Calculated properties

With HSE06, we obtain for RbK3O2 (P-4m2) a calculated band gap of 2.9 eV.
Calculations on the praseodymium platinum silicide PrPt₃Si (P4mm, no. 99) with PBE yield a density of 13.34 g/cm³, an energy above competing phases of -70 meV/atom and a states at Fermi level of 0.53 per eV per atom.